## CaGeMg [P4/nmm]
r²SCAN results
D_calc: 3.22 g/cm³
energy relative to competing phases: 23 meV/atom
cohesive energy of the solid: 3.20 eV/atom

## Hg2W2TeSe3 [P3m1]
r2SCAN+rVV10 results
D_calc: 10.13 g/cm³
energy relative to competing phases: 58 meV/atom
cohesive energy of the solid: 3.94 eV/atom

## CaB4O7 [Pmn21]
r²SCAN results
formation enthalpy: -2.8 eV/atom
experimental value: CaB4O7 (P21/c): formation enthalpy -798.3 kcal/mol (298 K, crystalline)

## Sr2PdSiC6 [P-6m2]
r²SCAN results
D_calc: 4.25 g/cm³
energy relative to competing phases: -41 meV/atom
cohesive energy of the solid: 6.14 eV/atom
electronic density of states at the Fermi level N(E_F): 0.35 per eV per atom